First-principles data

A substitutional cadmium impurity at the indium site (Cd_In) in Ba₅Pt₂In (space group Fmmm, #69) (substituted fraction x = 1/4) was studied in r²SCAN, where its density of states within about 0.4 eV of the Fermi energy equals 0.738 states/eV per atom.

Within BLYP, a substitutional gold impurity at the nickel site (Au_Ni) in B2 NiMn (substituted fraction x = 1/16) is found to have a density of states within about 0.4 eV of the Fermi energy of 0.833 states/eV per atom, a spin polarization near EF of -46.92 %, a net spin magnetisation per cell of 67.59 Bohr magnetons and a highest spin moment of any atom of 3.417 Bohr magnetons.